Computed values

perovskite SrZrO3 with 1 La for Sr and 1 Na for Sr in 8 formula units, lowest arrangement found, stress-free, space group Pm, pseudocubic axes a ≤ b ≤ c
functional: LDA
remark: not checked against measurements; includes local shifts around the defects
mean polar displacement of Zr along a: 0.000 Å
mean polar displacement of Zr along b: 0.012 Å
mean polar displacement of Zr along c: 0.029 Å

SiCl4* → SiCl3* + Cl* on I-precovered, Si-terminated TaSi2(10-12) (6.5 I/nm²), lateral cell area: 1.53 nm²
functional: optB88-vdW//rev-vdW-DF2
remark: the same calculation in rev-vdW-DF2 missed its lab check on clean surfaces' barriers; the surface itself rearranges; an adsorbed state may be short-lived; the barrier may be too high, as the path starts above the reactants' lowest state; the layer rearranges into a higher form than its reference, and a lower one may exist; the search may have missed a lower arrangement of the layer; DFT didn't follow the whole path
activation barrier from the adsorbed reactant: 3.03 eV

cubic yttrium oxide (Ia-3), Sb at the Y position, on Y bonded to 6 O at 2.28 Å on average, magnetization 0 μB per cell at charge -2 and 1 μB per cell at charge -3
functional: HSE06
remark: it has rearranged away from the named sites; one charge is never the lowest (negative U); one vibration describes it poorly; the host also self-traps holes; such values missed their lab check
emission width at 0 K (hole capture at charge -3): 0.43 eV

cubic indium oxide, F at the O position paired with Zn at the In position, charge +1, spin 1/2, on the In site with 6 O at a mean 2.19 Å, about C1 symmetry, nucleus: In with 6 O at 2.12 to 2.38 Å, 2.38 Å from the atom with the most spin
functional: PBEsol on HSE06 geometries
quadrupole coupling eQVzz/h of ¹¹⁵In: -110 MHz
net spin on the atom (in its Voronoi cell): -0.001 electrons

amorphous In-Ga-Zn oxide (In:Ga:Zn = 2:3:1), O atom (neighbours Ga at 1.89 Å (which has 4 O), Zn at 2.02 Å (4 O), Zn at 2.04 Å (4 O), In at 2.13 Å (5 O); 2.64 Å from the defect) at an O vacancy (charge +2; the missing O was bonded to 2 In and 2 Ga; nearest metals Ga at 2.2 Å, In at 2.4 Å, In at 2.5 Å, Ga at 3.0 Å and Ga at 3.3 Å), 1 eV broadening, energy scale calibrated to ZnO's measured peak
functional: r2SCAN with half a core hole
remark: such values missed their lab check; a learned potential made the glass
onset of the O K-edge absorption (where the cross-section reaches 0.25 Mb): 531.85 eV
centroid of the O K-edge absorption (over 528 to 548 eV): 538.77 eV
peak energy of the O K-edge absorption (1st of 2 peaks): 536.1 eV
peak energy of the O K-edge absorption (2nd of 2 peaks): 543.6 eV

clean rutile-TiO2(110) slab, C atom (in C2H3O2; bonded to 2 O and C) of reacted acetic acid (split into C2H3O2 (on Ti) and H (on O)), areal coverage of 0.87 per square nanometer
functional: r2SCAN ΔSCF on r2SCAN+rVV10 geometries
remark: not checked against measurements; other products may be lower
initial-state part of the C 1s shift (relative to C bonded to 2 O and C in gaseous AcOH): 1.61 eV

Al-O bond-breaking reaction in wet etching of Al silicate by aqueous H3PO4 (cluster model Al(OH)2(H2O)-OSi(OH)3), 3 additional explicit water molecules, 1 M etchant, pathway in which the metal first binds the incoming group
functional: r2SCAN-D4/SMD//B3LYP-D4
remark: this method missed its lab check; the metal has fewer neighbors than in many solids, so may react far more easily than its film; the metal may hold too few waters; ωB97M-V's barriers on metals are below measured ones; forms with a further bridge, which can be much lower, were left out
Gibbs energy barrier at 25 °C (largest rise from the reactants or any minimum reached first): 44.3 kJ/mol
log10 of the Eyring rate per bond in s⁻¹ (25 °C, 1 mol/L of etchant): 5.0

reactant complex of the gas-phase abstraction TaH3Cp2 + NH2 → TaH2Cp2 + NH3, spin multiplicity 2
functional: ωB97M-V//ωB97X-D3(BJ)
remark: not checked against measurements; strong spin-orbit coupling is left out
enthalpy at 298 K relative to the separated reactants: -15.4 kJ/mol

HfZrO4 (Pc), Ga on Hf's site next to N on O's site, polar orthorhombic phase, Hf and Zr in alternate (001) planes, charge -1, spin 1/2, on the O site with 2 Hf and 1 Zr at a mean 2.11 Å, about C1 symmetry, nucleus: Hf with 6 O at 2.03 to 2.29 Å and 1 N at 2.22 Å, 2.22 Å from the atom with the most spin
functional: r2SCAN on HSE06 geometries
remark: this charge is never the stable one
net spin on the atom (in its Voronoi cell): -0.009 electrons

dried amorphous SiO2, with strained, exposed Si and 1.4 free OH per nm², reaction O-H* + Si2Cl6 → O-Si(SiCl3)Cl2* + HCl (first ligand exchange; SiCl3 = trichlorosilyl), lateral cell size 1.45 nm²
functional: r2SCAN+rVV10
remark: this method missed its lab check on barriers; one patch of a glass that a learned potential made
transition-state energy (relative to the separated reactants): 0.11 eV
reverse barrier (from the adsorbed products): 0.66 eV

AlH2I* → AlHI* + H* step on Al-terminated D0₂₃-ZrAl3(110)
functional: r2SCAN+rVV10//rev-vdW-DF2
remark: the same calculation in rev-vdW-DF2 missed its lab check
activation barrier from the adsorbed reactant: 0.42 eV
energy of the transition state relative to the gas-phase reactant: -2.13 eV

wurtzite aluminum nitride, Hf at the Al position paired with Ti at the Al position, charge -1, spin 3/2, about C1 symmetry, nucleus: N with 2 Al at 1.80 to 1.82 Å, 1 Hf at 2.02 Å and 1 Ti at 2.07 Å, 2.07 Å from the atom with the most spin
functional: HSE06
remark: the ground state is unsure
isotropic ¹⁴N hyperfine coupling a: -1.34 MHz
axial ¹⁴N hyperfine coupling b (A∥ = a + 2b): -0.77 MHz
quadrupole coupling eQVzz/h of ¹⁴N: -0.70 MHz
field-gradient asymmetry η: 0.37
net spin on the atom (in its Voronoi cell): 0.102 electrons
net s spin on the atom (in its PAW sphere): -0.001 electrons

the gas-phase oxidative addition Ir(CH2CHCH2)(CO)3 + NH3 → IrH(CH2CHCH2)(NH2)(CO)3
functional: PW6B95-D3(BJ)//ωB97X-D3(BJ)
remark: the same calculation in ωB97M-V missed its lab check on transition metals' reaction enthalpies
reaction enthalpy at 298 K: 92.2 kJ/mol

a 4-atom Sn cluster on bare CoSi2(111), ending in a Si-Co-Si trilayer, lowest flat-lying form
functional: r2SCAN+rVV10
shortest Sn-Sn distance within the cluster: 3.05 Å
shortest distance to a surface Co atom: 2.69 Å
net Bader charge on the cluster: 1.24 e
net Hirshfeld spin moment on the cluster: 0.0 μB
adhesion energy against the free cluster frozen in this shape (positive if bound): 9.51 eV

monoclinic HfO2 (P21/c), Tc on Hf's site, charge 0, spin 3/2, about C1 symmetry, nucleus: O with 1 Tc at 2.13 Å and 3 Hf at 2.15 to 2.27 Å, 2.13 Å from the atom with the most spin
functional: r2SCAN on HSE06 geometries
quadrupole coupling eQVzz/h of ¹⁷O: -1.88 MHz
net spin on the atom (in its Voronoi cell): 0.061 electrons

aqueous Si-Cl hydrolysis on post-halogen-etch Si (Si(SiH3)3-Cl cluster) with H3O⁺ as the acid, 2 extra explicit H2O, [etchant] = 1 M, associative pathway
functional: DLPNO-CCSD(T)/CBS//B3LYP-D4 plus ωB97M-V/SMD solvation
remark: this method missed its lab check; the change with temperature is unreliable; rough, as its top isn't a saddle; probably too high, as the hydronium must stay beside the bond
log10 of the Eyring rate per bond in s⁻¹ (80 °C, 1 mol/L of etchant): -2.1
log10 of the Eyring rate per bond in s⁻¹ (160 °C, 1 mol/L of etchant): -0.9

amorphous InZnO_x (In/Zn = 1/1), O atom (bonded to 3 In; 2.56 Å from the defect) at interstitial H (charge -1; as a hydroxyl; nearest metals Zn at 2.5 Å, In at 2.6 Å, In at 2.8 Å, Zn at 2.8 Å and In at 3.5 Å)
functional: LAK on r2SCAN geometries
remark: such values missed their lab check; a learned potential made the glass; it may ionize in a larger cell; metals trap two of the electrons, and in HSE06 such forms are almost never as stable as charge +1; includes a lasting rearrangement of the glass
quadrupole coupling C_Q of ¹⁷O: 5.54 MHz

shorted capacitor of wurtzite Al0.67Sc0.33N (0001) on Pt(111) and under W-ended WN(0001), 8 cation planes thick, ordered alloy with zigzag chains of the rarer cation, fcc Pt and NiAs-type WN strained to fit the film, abrupt single-domain model, at the top electrode
functional: PBEsol with a finer k-mesh on r2SCAN+rVV10 geometries
remark: the same calculation in r2SCAN+rVV10 missed its lab check; includes any change in the interface's bonding
change in the electron barrier on polarization switching (pointing away from the electrode minus toward it): -0.66 eV

amorphous In-Zn oxide (In:Zn = 2:1), In atom (bonded to 5 O; to 6 O without the defect; 2.70 Å from the defect) at an O vacancy (charge +2; the missing O was bonded to 4 In; nearest metals In at 2.4 Å, In at 2.4 Å, In at 2.7 Å, In at 2.9 Å and Zn at 3.6 Å)
functional: r2SCAN
remark: such values missed their lab check, which had only other elements; a learned potential made the glass
quadrupole coupling C_Q of ¹¹⁵In: 68 MHz
field-gradient asymmetry η: 0.69

vacancy-compensated Al-doped zinc-blende ZnO (Al on 4.17% and vacancies on 2.08% of cation sites), cell and ions relaxed to zero stress, single Zn45Al2O48 SQS cell
functional: r2SCAN+rVV10
effective coordination number of Zn: 4.0
mean bond length of Zn: 1.964 Å
effective coordination number of Al: 4.0
mean bond length of Al: 1.778 Å
effective coordination number of O: 3.9
mean bond length of O: 1.951 Å

the gas-phase dissociative ionization e⁻ + Hf(NMe2)(OMe) → Hf(OMe) + NMe2⁺ (rearranged) + 2 e⁻
functional: ωB97M-V//ωB97X-D3(BJ)
remark: not checked against measurements
thermochemical threshold energy at 0 K: 9.57 eV

aqueous conversion of [Cd(C3H4N2)2(H2O)4]²⁺ (octahedral, singlet, ligand bound by 2 ring N, protonated at ring N ×2) to [Cd(C3H4N2)2(H2O)3]²⁺ (trigonal bipyramidal, singlet, ligand bound by 2 ring N, protonated at ring N ×2), balanced by liquid water; ligand, in any protonation state: imidazole
functional: LC-ωPBE-D3(BJ)/SMD//B3LYP-D4 with no outer waters
remark: not checked against measurements
standard Gibbs energy change at 25 °C: 0.8 kJ/mol

zinc-blende silicon carbide, Fe at the Si position, 3C polytype, charge +1, spin 1/2, about D2d symmetry, nucleus: Si with 4 C at 1.88 to 1.89 Å, 4.36 Å from the atom with the most spin, mean of 2 alike
functional: DD-PBE0 on HSE06 geometries
remark: the ground state is unsure; may be spin-contaminated; the isotropic part lacks core polarization
isotropic ²⁹Si hyperfine coupling a: -0.87 MHz
axial ²⁹Si hyperfine coupling b (A∥ = a + 2b): -0.25 MHz

bare NiAl(110), ordered monolayer of the phosphonic acid C11H25O4P (R-PO(OH)2 → RPO3H* + ½ H2, R = 11-hydroxyundecyl), 4.33 molecules per nm², 1 per cell
functional: r2SCAN+rVV10 on rev-vdW-DF2 geometries
remark: this kind of calculation missed its lab check; such changes were mostly too negative
change in work function on coating: -1.94 eV